the gas-phase dissociative ionization e⁻ + LuOCl → LuO⁺ + Cl + 2 e⁻ by r²SCAN-D4//ωB97X-D3(BJ) (remark: not checked against measurements) → 0 K thermochemical threshold energy 11.36 eV
gas-phase dissociative electron attachment e⁻ + Si(iBu)F3 → SiF3⁻ + iBu by B2GP-PLYP-D3(BJ)//ωB97X-D3(BJ) (remark: not checked against measurements) → 0 K thermochemical threshold energy 1.84 eV
the gas-phase dissociative electron attachment e⁻ + GaI3 → GaI2⁻ + I by B2GP-PLYP-D3(BJ)//ωB97X-D3(BJ) (remark: not checked against measurements) → 0 K thermochemical threshold energy -0.27 eV
gas-phase dissociative ionization e⁻ + GeMe3(CF3) → GeMe2(CF3)⁺ + CH3 + 2 e⁻ by r²SCAN-D4//ωB97X-D3(BJ) (remark: not checked against measurements) → 0 K thermochemical threshold energy 10.50 eV
dissociative ionization of gaseous AlH(NH2)2 into Al(NH2)2 + H⁺ + 2 e⁻ by electron impact by ωB97M-V//ωB97X-D3(BJ) (remark: not checked against measurements) → 0 K thermochemical threshold energy 17.28 eV
electron-impact ion-pair formation from gas-phase HfF2(NH3) producing HfF2⁻ and NH3⁺ by r²SCAN-D4//ωB97X-D3(BJ) (remark: not checked against measurements; the spin-orbit correction may lower a closed shell slightly too much) → 0 K thermochemical threshold energy 10.06 eV
gas-phase ion-pair formation e⁻ + TeMe(SH) → Te(SH)⁻ + CH3⁺ + e⁻ by ωB97M-V//ωB97X-D3(BJ) (remark: not checked against measurements) → 0 K thermochemical threshold energy 9.91 eV
gas-phase dissociative ionization e⁻ + ZrCp(NH2)2 → ZrCp(NH2) + NH2⁺ + 2 e⁻ by ωB97M-V//ωB97X-D3(BJ) (remark: not checked against measurements) → 0 K thermochemical threshold energy 15.50 eV
neutral loss of SiCl3 on electron ionization of gaseous Sn(SiCl3)Cl3 (products: SnCl3⁺ + SiCl3 + 2 e⁻) by r²SCAN-D4//ωB97X-D3(BJ) (remark: not checked against measurements) → 0 K thermochemical threshold energy 11.12 eV
reaction In(PH3)(g) + e⁻ → In⁻(g) + PH3(g) by PBE0-D3(BJ)//ωB97X-D3(BJ) (remark: not checked against measurements; an atom's spin-orbit lowering may be too small) → 0 K thermochemical threshold energy -0.21 eV
dissociative ionization of gaseous CoOF2 into CoF2 + O⁺ + 2 e⁻ by electron impact by CCSD(T)//ωB97X-D3(BJ) (remark: not checked against measurements; a large triples correction) → 0 K thermochemical threshold energy 15.54 eV
gas-phase dissociative electron attachment e⁻ + nBuOH → CH3CH2CH2CHOH + H⁻, parent molecule: 1-butanol by PBE0-D3(BJ)//ωB97X-D3(BJ) (remark: not checked against measurements) → 0 K thermochemical threshold energy 3.24 eV
dissociative ionization of gaseous SnOCl into SnCl + O⁺ + 2 e⁻ by electron impact by r²SCAN-D4//ωB97X-D3(BJ) (remark: not checked against measurements) → 0 K thermochemical threshold energy 17.26 eV
the gas-phase ion-pair formation e⁻ + TaF → Ta⁺ + F⁻ + e⁻ by CCSD(T)//ωB97X-D3(BJ) (remark: not checked against measurements; spin-contaminated; an atom's spin-orbit lowering may be too small) → 0 K thermochemical threshold energy 10.29 eV
gas-phase dissociative electron attachment e⁻ + SnH3Me → SnH3 + CH3⁻ by CCSD(T)//ωB97X-D3(BJ) (remark: not checked against measurements) → 0 K thermochemical threshold energy 2.87 eV
gas-phase dissociative ionization e⁻ + Ga(CH2SiMe3)Cl2 → GaCl2 + CH2SiMe3⁺ (rearranged) + 2 e⁻ by r²SCAN-D4//ωB97X-D3(BJ) (remark: not checked against measurements) → 0 K thermochemical threshold energy 9.62 eV
neutral loss of OH on electron ionization of gaseous HfO(OH)2 (products: HfO(OH)⁺ + OH + 2 e⁻) by r²SCAN-D4//ωB97X-D3(BJ) (remark: not checked against measurements) → 0 K thermochemical threshold energy 12.34 eV
dissociative electron ionisation of an isolated FeF2(CO) molecule into FeF(CO)⁺, atomic fluorine and 2 outgoing electrons by B2GP-PLYP-D3(BJ)//ωB97X-D3(BJ) (remark: not checked against measurements) → 0 K thermochemical threshold energy 12.76 eV
the gas-phase dissociative ionization e⁻ + Ga(CH2Ph)Cl2 → GaCl2⁺ + CH2Ph + 2 e⁻ by r²SCAN-D4//ωB97X-D3(BJ) (remark: not checked against measurements) → 0 K thermochemical threshold energy 10.67 eV
gas-phase dissociative ionization e⁻ + ZrCp(NMe2)3 → Zr(NMe2)3 + Cp⁺ + 2 e⁻ by r²SCAN-D4//ωB97X-D3(BJ) (remark: not checked against measurements) → 0 K thermochemical threshold energy 12.07 eV
gas-phase dissociative ionization e⁻ + AsCl2(SMe) → AsCl(SMe)⁺ + Cl + 2 e⁻ by B2GP-PLYP-D3(BJ)//ωB97X-D3(BJ) (remark: not checked against measurements) → 0 K thermochemical threshold energy 10.69 eV
the gas-phase dissociative electron attachment e⁻ + CHFBr2 → CHBr2 + F⁻ by B2GP-PLYP-D3(BJ)//ωB97X-D3(BJ) (remark: not checked against measurements) → 0 K thermochemical threshold energy 1.15 eV
dissociative electron ionisation of an isolated TiBr3 molecule into TiBr2⁺, atomic bromine and 2 outgoing electrons by B2GP-PLYP-D3(BJ)//ωB97X-D3(BJ) (remark: not checked against measurements) → 0 K thermochemical threshold energy 11.78 eV
gas-phase dissociative ionization e⁻ + AsH2(SiMe3) → AsH2⁺ + SiMe3 + 2 e⁻ by r²SCAN-D4//ωB97X-D3(BJ) (remark: not checked against measurements) → 0 K thermochemical threshold energy 12.47 eV
gas-phase dissociative ionization e⁻ + SiMe2(OSiMe3) → SiMe(OSiMe3) + CH3⁺ + 2 e⁻ by PBE0-D3(BJ)//ωB97X-D3(BJ) (remark: not checked against measurements) → 0 K thermochemical threshold energy 12.44 eV
gas-phase dissociative ionization e⁻ + Ni(EtCp)2 → Ni(EtCp)⁺ + EtCp + 2 e⁻ by B2GP-PLYP-D3(BJ)//ωB97X-D3(BJ) (remark: not checked against measurements; a ground state's spin is unsure) → 0 K thermochemical threshold energy 10.27 eV
gas-phase ion-pair formation e⁻ + ZrMe(OMe) → Zr(OMe)⁺ + CH3⁻ + e⁻ by B2GP-PLYP-D3(BJ)//ωB97X-D3(BJ) (remark: not checked against measurements; a ground state's spin is unsure) → 0 K thermochemical threshold energy 8.71 eV
the gas-phase dissociative ionization e⁻ + Ta(CF3)F4 → Ta(CF3)F3 + F⁺ + 2 e⁻ by PBE0-D3(BJ)//ωB97X-D3(BJ) (remark: not checked against measurements) → 0 K thermochemical threshold energy 23.24 eV
gas-phase dissociative ionization e⁻ + HMe-amd → CH3NC(CH3)NH⁺ (rearranged) + CH3 + 2 e⁻, parent molecule: N,N'-dimethylacetamidine by PBE0-D3(BJ)//ωB97X-D3(BJ) → 0 K thermochemical threshold energy 9.66 eV
dissociative ionization of gaseous GaF2I into GaF2 + I⁺ + 2 e⁻ by electron impact by r²SCAN-D4//ωB97X-D3(BJ) (remark: not checked against measurements) → 0 K thermochemical threshold energy 13.28 eV
the gas-phase dissociative ionization e⁻ + BClI → BI⁺ + Cl + 2 e⁻ by B2GP-PLYP-D3(BJ)//ωB97X-D3(BJ) (remark: not checked against measurements) → 0 K thermochemical threshold energy 12.83 eV
gas-phase dissociative ionization e⁻ + PEt3 → PEt2⁺ + C2H5 + 2 e⁻ by r²SCAN-D4//ωB97X-D3(BJ) (remark: not checked against measurements) → 0 K thermochemical threshold energy 10.13 eV